compound  symmetry  system  method  remark  result
an O vacancy near the interface of GeO2 on Ge(001)  -  0.8 Å into the Ge from interface 2, at a site bonded to 2 Ge  TASK  one site in one model; one charge is only metastable; not converged with the cell's size; the same calculation in HSE06 missed its lab check  0/-1 trap level above the germanium valence band edge 0.84 eV; -1/-2 trap level above the germanium valence band edge 0.91 eV
isolated slab with 6 metal-atom layers built from bulk P21/c ZrO2 in the (010) orientation  -  adsorbate density 3 H2O/27 Å² on each face  r²SCAN+rVV10  not checked against measurements  tensile surface stress along the 5.13 Å in-plane lattice vector (compression negative) -0.99 N/m; surface stress ⊥ 5.13 Å cell edge (+ tensile, − compressive) -1.06 N/m; surface shear stress magnitude along the 5.13 Å cell vector 0.63 N/m
InGaZnO4  P2/m  osmium-on-gallium substitution, ordered cation arrangement, net magnetization 2 μB (q = +1), 3 μB (q = 0)  HISS + one-dimensional multiphonon theory with HSE06 coupling  a lower electronic state was found; such values missed their lab check badly, and real capture can be far faster  hole capture cross section by direct multiphonon emission at 300 K for the defect in charge state 0 1.6e-24 cm²
Al0.83Sc0.17N (wurtzite), Y content 12.5% of cation sites  -  zero stress, single Al34Sc8Y6N48 SQS, monodomain state  r²SCAN+rVV10  this method missed its lab check  d33 17.2 pm/V; d31 -6.7 pm/V; d15 -3.3 pm/V; clamped-film piezoelectric coefficient d33,f along c 9.88 pm/V
amorphous In-Ga-Zn oxide (In:Ga:Zn = 2:1:2)  -  O atom (bonded to 1 In, 1 Ga and 3 Zn at 1.95 to 2.46 Å), defect-free, quenched sample 3  r²SCAN with semicore states  such values missed their lab check; a learned potential made the glass  oxygen-17 quadrupolar coupling C_Q 2.62 MHz
alpha-Al2O3  -  aluminum vacancy defect, lowest-energy configuration for each charge state  HSE06  not checked against measurements  charge-state -1 relaxation volume, Fermi level pinned to the valence band edge 4.8 Å^3; relaxation volume for q = -1, EF at the CBM -3.4 Å^3
an isolated pair of neutral Ar and Au atoms  -  lowest electronic state found, classical scattering by the repulsive part of the potential, by centre-of-mass energy  scalar-relativistic Hartree-Fock  not checked against measurements  MTCS at 100 eV 4.42 Å²; MTCS at 300 eV 2.73 Å²; MTCS at 1000 eV 1.50 Å²; MTCS at 3000 eV 0.773 Å²
the gas-phase dissociative electron attachment e⁻ + Si(vinyl) → Si + C2H3⁻  -  -  r²SCAN-D4//ωB97X-D3(BJ)  not checked against measurements  thermochemical reaction threshold ΔE(0 K) 2.91 eV
gaseous CHF2CF2OCHCF3  -  -  ωB97M-V//ωB97X-D3(BJ)  not checked against measurements  IE_ad 8.31 eV
Ta3N5  Cmcm  C on N's site, on the 4c site with 4 Ta neighbours at a mean 2.14 Å, with chemical potentials relative to the elements of 0 eV for C and -1.02 eV for N  r²SCAN with HSE06 band edges  an unsure finite-size correction; a lower state may be missing; not checked against measurements  E_f(q = +5, EF = E_VBM) -3.67 eV
hydrogen interstitial defect in a-In-Zn-O, In/Zn = 2/1  -  number of atoms: 168, sample index: 7  r2SCAN  a learned potential made the glass; not checked against measurements; the RPA puts such levels lower in energy  (+1/-1) CTL below the CBM (minimum-energy site for each charge, hydridic H only at -1) -1.34 eV
gas-phase dissociative ionization e⁻ + VO(OMe)2 → VO(OMe)⁺ + OCH3 + 2 e⁻  -  -  ωB97M-V//ωB97X-D3(BJ)  not checked against measurements  thermochemical reaction threshold ΔE(0 K) 11.90 eV
gaseous Ga(AsH3)⁻  -  triplet, anion of: (arsine)gallium  ωB97X-D3(BJ)  -  Ga–As distance 2.660 Å
tricarbonyl(1,3-cyclohexadiene)ruthenium adsorbed on hydroxylated monoclinic HfO2(-111), with 2.3 terminal OH and 2.3 bridging OH per nm²  -  intact molecule, surface coverage 0.76 nm^-2  RPBE-D3//r²SCAN+rVV10  not checked against measurements  Ead (negative values indicate attraction to the surface) -0.63 eV
In-Ga-O in the amorphous phase (In:Ga at. ratio 2:1)  -  H atom (of a hydroxyl; nearest O at 1.005 and 1.66 Å; its O has Ga at 1.98 Å (which has 5 O), Ga at 2.10 Å (5 O), In at 2.14 Å (6 O)) at interstitial H (charge +1; as a hydroxyl; nearest metals Ga at 2.5 Å, Ga at 2.6 Å, In at 2.7 Å, In at 2.8 Å and In at 2.9 Å)  LAK on r²SCAN geometries  such values missed their lab check, which had only other elements; a learned potential made the glass  quadrupolar coupling C_Q(²H) 0.177 MHz; asymmetry parameter η of the electric field gradient tensor 0.03
bare Ru(0001) slab  -  tetrakis(dimethylamido)hafnium adsorbed on a full inhibitor layer of butanoic acid (bound by nPrCOOH → C4H7O2* + ½ H2; 6.3 per nm²), A = 1.57 nm² per cell  transition-state theory on optB88-vdW//r²SCAN+rVV10  not checked against measurements; with estimated vibrations  decadic logarithm of the molecular desorption rate constant in s⁻¹ at 150 °C 11.4; decadic logarithm of the molecular desorption rate constant in s⁻¹ at 250 °C 12.9
gaseous IrHCl2  -  name: dichlorohydridoiridium  PBE0-D3(BJ)//ωB97X-D3(BJ)  the singlet is spin-contaminated, so the true gap is probably about twice this  E(singlet) − E(triplet) 0.22 eV
polar o-ZrO2 with 6.25% of the cations replaced by Bi and 1.56% of the O sites left vacant as compensation  -  zero pressure, one Zr30Bi2O63 SQS  r2SCAN  not checked against measurements  cell parameter a 5.320 Å; unit-cell parameter b 5.089 Å; lattice constant c 5.130 Å
gas-phase dissociative ionization e⁻ + BH(NMe2)2 → B(NMe2)2⁺ + H + 2 e⁻  -  -  CCSD(T)//ωB97X-D3(BJ)  not checked against measurements  thermochemical reaction threshold ΔE(0 K) 9.44 eV
hexagonal La2O3  P-3m1  vacancy of O, on the O site with 6 La neighbours at a mean 2.73 Å, net spin 0 μB at charge +2 and 1 μB at charge +1, in a metastable form at charge +2  HSE06  such barriers missed their lab check, and real ones can be far lower  Marcus barrier for electron capture in charge state +2 0.41 eV
W2N  I41/amd  randomly distributed substitutional C on N sites, 3.1 defects per 100 lattice sites, i.e. 9% of the N sublattice  r²SCAN on PBEsol geometries  -  approximate W share of the projected DOS at the Fermi level 93 %; approximate N share of the projected DOS at the Fermi level 7 %; approximate C share of the projected DOS at the Fermi level 0.0 %
CuCl2(001) facet  -  reaction CuH* + Cl* → Cu vacancy + CuHCl(g) at a top Cu atom (originally bonded to 4 Cl), surface area of 1.67 nm² per cell  RPBE//r²SCAN+rVV10  not checked against measurements; a lower magnetic state may exist; a state may be metastable; its electronic state is in doubt  desorption energy (E_des) of the etch product 2.31 eV
pristine RuAl(110)  -  Br atom (bonded to 2 Ru and Al of the surface) of reacted HBr (split into Br (on Al and Ru) and H (on Ru)), coverage = 1.00/nm2  r²SCAN ΔSCF on r²SCAN+rVV10 geometries  its lab check passed, but had no case like this; other products may be lower  BE(Br 3d5/2) relative to the Fermi edge with single-line experimental calibration 69.06 eV
tetragonal P42/nmc HfO2 with Y and Nb substituting 6.25% and 6.25% of the cations, respectively  -  zero pressure, one Hf28Y2Nb2O64 SQS  r²SCAN+rVV10  the tetragonal cell is distorted, and is tetragonal only on average; the cell is held, and may deform if free  effective polar optical phonon frequency 188 cm⁻¹
the CsCl-type RuAl(110) / about 10 Å of melt-quenched TaN / CsCl-type RuAl(110) junction  -  the lowest in energy of 3 small samples, listed from the bottom up, close-packed rows parallel  r²SCAN + Landauer transport  this method missed its lab check on sharp joins of pure metals; a learned potential made the glass; it has moments that may be an artifact  area-specific resistance 5.95 fΩ m²; R̄ 89.0 %; G/A (Landauer) 0.1495 ×10¹⁵ S/m²
isolated Al⁰–Se⁰ atom pair  -  lowest state identified, atoms colliding head-on, vs. initial relative kinetic energy  scalar-relativistic ωB97M-V  not checked against measurements  minimum interatomic separation R_min in a collision at 1000 eV 0.4815 Å; minimum interatomic separation R_min in a collision at 3000 eV 0.3173 Å
gaseous TiCl3(OMe)  -  name: trichloro(methoxo)titanium  ωB97M-V without VV10//ωB97X-D3(BJ)  not checked against measurements  isotropic static electronic polarizability 14.7 Å^3
unmodified tungsten (110)  -  ordered monolayer of the alkyne C14H26 (R-C≡CH → RCC* + ½ H2, R = dodecyl)  BEEF-vdW on rev-vdW-DF2 geometries  not checked against measurements; a small difference, which magnifies errors  energy change per molecule added on taking the packing density from 3.54 to 4.04 per nm² (negative if energy is released) -3.9 eV; energy change per molecule added on taking the packing density from 4.04 to 4.72 per nm² (negative if energy is released) -3.2 eV
gas-phase reaction Te(OH) → Te + OH  -  -  r²SCAN-D4//PBE0-D3(BJ)  not checked against measurements; spin-orbit coupling is treated only roughly  bond dissociation enthalpy (BDE) at 298 K 249.5 kJ/mol
Si2ON2  Cmc21  silver-on-silicon substitution  DD-RSH-CAM  -  q_max (stable charge states) 1 e
SiN(C(CH3)(NCH(CH3)2))(CH(CH3)2)* on Co/Si-terminated CoSi2(110)  -  -  RPBE//rev-vdW-DF2  the same calculation in rev-vdW-DF2 missed its lab check  formation energy with CH4(g), NH3(g), SiH4(g) and H2(g) as reference species 7.79 eV
brookite TiO2(100) (Pbca, free-standing slab, 6 cation layers)  -  Miller indices based on a 9.2 × 5.4 × 5.1 Å unit cell, replacement of 3 O with 2 N, 1 such per 28 Å² cell on each surface  r²SCAN+rVV10  not checked against measurements; these methods wrongly put other TiO2 phases below rutile  energy relative to the bulk rutile (P42/mnm) phase and free NH3 and H2O at 0 K 1158.5 meV per cation; parent-crystal energy referenced to the bulk P42/mnm rutile phase -15.8 meV per cation